V_As–O complex near the interface of Al$_2$O$_3$ with Ga-terminated GaAs(001), 1.7 Å from interface 1 into the GaAs, whose upper (001) face is cation-terminated and abuts Al$_2$O$_3$
functional: HSE
remark: one site in one model
spin-only total magnetic moment of the supercell, charge state -1: 0.00 μ_B
nearest-neighbor distance of the O atom, to Ga, charge state -1: 1.973 angstrom
IAO partial charge on O (charge state -1): -0.72 e

V_O+H near the SiO$_2$/4H-SiC polar-face interfaces, 0.7 Å deep in amorphous SiO$_2$ measured from interface 2, SiO$_2$ on the (000$\bar{1}$) C face of 4H-SiC
functional: HSE
remark: one site in one model
spin-only total magnetic moment of the supercell, charge state 0: 1 μ_B
nearest-neighbor distance of the H atom, to C, charge state 0: 1.096 angstrom
IAO partial charge on H (charge state 0): 0.21 e
peak single-atom spin from Hirshfeld population analysis, on Si, in the 0 charge state: 0.68 μ_B